DFT results

[harmonic transition-state theory on rev-vdW-DF2] elementary step CH₃C(CH)C(CH₂)CH₃* + * → CH₃C(CH)C(CH)CH₃* + H* on Ru(101̄1) (remark: this method missed its lab check on barriers): log10 of the forward rate constant in s⁻¹ at 200 °C = 10.6, log10 of the forward rate constant in s⁻¹ at 300 °C = 11.0, log10 of the forward rate constant in s⁻¹ at 400 °C = 11.3, log10(k_rev/s⁻¹) at 300 °C, per site at unit coverages = 5.0
[harmonic transition-state theory on optB88-vdW//rev-vdW-DF2] surface reaction Ta(CO)₃_ads → Ta(CO)₂_ads + CO_ads on TaSi₂(101̄2), Si termination (remark: the same calculation in rev-vdW-DF2 missed its lab check on barriers): log10 of the forward rate constant in s⁻¹ at 200 °C = 8.2, log10 of the forward rate constant in s⁻¹ at 300 °C = 8.9, log10 of the forward rate constant in s⁻¹ at 400 °C = 9.4, log10(k_rev/s⁻¹) at 300 °C, per site at unit coverages = 9.2
[harmonic transition-state theory on optB88-vdW//rev-vdW-DF2] SiH₂Cl* dissociation to SiHCl* + H* on Si-terminated RhSi(011), a MnP-type structure indexed with b < a < c (remark: the same calculation in rev-vdW-DF2 missed its lab check on barriers): log10 of the forward rate constant in s⁻¹ at 200 °C = 9.6, log10 of the forward rate constant in s⁻¹ at 300 °C = 10.3, log10 of the forward rate constant in s⁻¹ at 400 °C = 10.8, log10(k_rev/s⁻¹) at 300 °C, per site at unit coverages = 8.8
[harmonic transition-state theory on RPBE//rev-vdW-DF2] elementary step AlI₃* + CoCl₂* → AlClI₃* + CoCl* on Al/Co-terminated CoAl(110) (remark: an adsorbate has partly split; close to its periodic image, so may depend on the cell's size; only an estimate, as no saddle converged): lg(kf/s⁻¹) at 200 °C, site-normalised, unit coverages = 6.3, lg(kf/s⁻¹) at 300 °C, site-normalised, unit coverages = 7.6, lg(kf/s⁻¹) at 400 °C, site-normalised, unit coverages = 8.5
[harmonic transition-state theory on optB88-vdW//rev-vdW-DF2] reaction NH* + O* → OH* + N* on Si-terminated hexagonal MoSi2(10-11) (remark: the same calculation in rev-vdW-DF2 missed its lab check on barriers): lg(kf/s⁻¹) at 200 °C, site-normalised, unit coverages = 4.5, lg(kf/s⁻¹) at 300 °C, site-normalised, unit coverages = 6.0, lg(kf/s⁻¹) at 400 °C, site-normalised, unit coverages = 7.1, log10(k_rev/s⁻¹) at 300 °C, per site at unit coverages = 13.0
[harmonic transition-state theory on rev-vdW-DF2] reaction HMe-amd* → Me-amd* + H* on Al/Rh-terminated RhAl(110), HMe-amd: N,N'-dimethylacetamidine, Me-amd: N,N'-dimethylacetamidinate (remark: this method missed its lab check on barriers): log10 of the forward rate constant in s⁻¹ at 200 °C = 11.5, log10 of the forward rate constant in s⁻¹ at 300 °C = 12.0, log10 of the forward rate constant in s⁻¹ at 400 °C = 12.4, log10(k_rev/s⁻¹) at 300 °C, per site at unit coverages = 4.8, log10 of the fraction of gas-phase collisions with the surface that lead to reaction at 300 °C = 0.0
[harmonic transition-state theory on optB88-vdW//rev-vdW-DF2] the reaction AlCl2* → AlCl* + Cl* on Mo(111) (remark: the same calculation in rev-vdW-DF2 missed its lab check on barriers): log10 of the forward rate constant in s⁻¹ at 200 °C = 11.2, log10 of the forward rate constant in s⁻¹ at 300 °C = 11.4, log10 of the forward rate constant in s⁻¹ at 400 °C = 11.6, log10(k_rev/s⁻¹) at 300 °C, per site at unit coverages = 8.7
[harmonic transition-state theory on optB88-vdW//rev-vdW-DF2] the reaction Al(acac)(CH3)2* → Al(CH3)2* + acac* on Al-terminated θ-CuAl2(001), acac: acetylacetonate (remark: the same calculation in rev-vdW-DF2 missed its lab check on barriers): log10 of the forward rate constant in s⁻¹ at 200 °C = 2.8, log10 of the forward rate constant in s⁻¹ at 300 °C = 4.5, log10 of the forward rate constant in s⁻¹ at 400 °C = 5.8, log10 of the fraction of gas-phase collisions with the surface that lead to reaction at 300 °C = 0.0
[harmonic transition-state theory on RPBE//rev-vdW-DF2] CH₂* → CH* + H* on Ir(111) precovered with 7.8 × 10¹⁴ CH cm⁻², simulation cell of 1.03 nm² in the surface plane: log10 of the forward rate constant in s⁻¹ at 200 °C = 10.7, log10 of the forward rate constant in s⁻¹ at 300 °C = 11.1, log10 of the forward rate constant in s⁻¹ at 400 °C = 11.4, log10(k_rev/s⁻¹) at 300 °C, per site at unit coverages = 9.0
[harmonic transition-state theory on rev-vdW-DF2] elementary step COOH* + * → CO* + OH* on Si-terminated TiSi₂(111) in the C54 phase (remark: this method missed its lab check on barriers): log10 of the forward rate constant in s⁻¹ at 200 °C = 7.3, log10 of the forward rate constant in s⁻¹ at 300 °C = 8.5, log10 of the forward rate constant in s⁻¹ at 400 °C = 9.4, log10(k_rev/s⁻¹) at 300 °C, per site at unit coverages = -3.1
[harmonic transition-state theory on rev-vdW-DF2] surface dissociation step CH₃CHCH* + * → CH₃CCH* + H* on Ni/Si-terminated NiSi(111) (remark: this method missed its lab check on barriers): log10 of the forward rate constant in s⁻¹ at 200 °C = 0.8, log10 of the forward rate constant in s⁻¹ at 300 °C = 3.0, log10 of the forward rate constant in s⁻¹ at 400 °C = 4.5, log10(k_rev/s⁻¹) at 300 °C, per site at unit coverages = 2.6
[harmonic transition-state theory on r²SCAN+rVV10//rev-vdW-DF2] Ni(acac)2* → Ni(CH₃C(O)CHC(CH₂)O)(acac)* + H* on Ni(111), acac: acetylacetonate (remark: the same calculation in rev-vdW-DF2 missed its lab check on barriers; its magnetic state may differ from rev-vdW-DF2's): log10 of the forward rate constant in s⁻¹ at 200 °C = 13.0, log10 of the forward rate constant in s⁻¹ at 300 °C = 13.1, log10 of the forward rate constant in s⁻¹ at 400 °C = 13.1, log10(k_rev/s⁻¹) at 300 °C, per site at unit coverages = 6.3